Simulation summary

Formula	Symmetry	System	Method	Remark	Result
LaPtAlO6	No. 149	-	r2SCAN	-	cell parameter a 5.075 Å; lattice constant c 5.213 Å
SrCaNI (11-20) surface	No. 166	9.6 Å film	HISS	doubtful: it includes the strain energy of another functional's geometry	surface energy γ 0.59 J/m^2